Formula  Symmetry  System  Theory  Remark  Result  experimental value
In  P4132  (001) surface, 8.1 Å film  GAM  doubtful: it includes the strain energy of another functional's geometry  specific surface energy 0.19 J m⁻²  In (phase not stated): mean surface energy 0.674 J/m² (high temperature, printed temperature unit doubtful)
InGa3Al2As6  P1  substitutional Si impurity at the As site (Si_As) (site 6 of 6), 1 in 12  r²SCAN  -  calculated maximum gap around the Fermi energy 0.655 eV; calculated energy gap between occupied and unoccupied states 0.000 eV  -
Zr2In3  P4/m  -  HSE06  -  formation energy from the elements -0.40 eV per atom  -
Sc2Se3 (scandium sesquiselenide)  Fddd  (010) surface plane, 5.4 Å film  HISS  -  calculated energy band gap 2.71 eV  bulk Sc2Se3 (Fddd): band gap 2.13 eV
WTiO4  P21  (001) surface, 10.1 Å film  r2SCAN+rVV10  -  specific surface energy 1.94 J m⁻²  -
Sr2Pt2Pd2P3  I-4m2  (100) surface plane, 6.3 Å film  r²SCAN  -  average nearest-neighbour interatomic distance 2.514 Å; film thickness measured between the outermost atomic centers 4.628 Å; shortest interatomic distance 2.253 Å  -
W2Rh3Zn  P4/mmm  -  r2SCAN+SOC  doubtful: it includes the strain energy of another functional's geometry  formation energy from the elements -0.27 eV per atom  -
Y2In3Al3N8  P-4  neutral Y vacancy (site 2 of 2), 32-atom cell, from the pure elements  LDA  doubtful: it includes the strain energy of another functional's geometry  formation enthalpy 9.52 eV  -
Co3Pt2Ni4  C2/m  -  SevenNet-l3i5 (machine-learned potential)  without LO-TO splitting  highest Γ-point phonon frequency 256 1/cm  -
1T-chromium ditelluride  P-3m1  2D sheet, 3 layers  r2SCAN+rVV10  -  magnetization M 0.84 μB per atom  -
RhAl2  P-62m  (10-10) surface plane, 18.4 Å film  PBEsol  -  calculated energy band gap 0.00 eV  -
PdCuO2  R-3m  -  r²SCAN  doubtful: a missing or small moment may come from starting with too little spin, or none  a 2.928 Å; lattice constant c 17.92 Å; ρ_calc 7.563 g/cc; average nearest-neighbour interatomic distance 1.960 Å; average distance from Cu to its 6 nearest neighbors 1.982 Å  -
HfMnO4  P2/c  (010) surface, 15.4 Å film  r²SCAN  not the ground state  largest local spin magnetic moment μ_spin 2.571 Bohr magnetons  -
Zn3HgSSeTe2  Fmm2  -  PET-OMat-S (machine-learned potential)  -  cell volume per atom 27.2 Å³ per atom  -
Ti4MoAl3  P4/mmm  substitutional Ge impurity at the Al site (Ge_Al) (site 2 of 3), 1 in 12  LDA  -  DOS within ~0.4 eV of E_F 0.797 states/eV per atom  -
ZnHg2Se2Te  P1  -  HSE06  -  calculated energy band gap 0.37 eV  -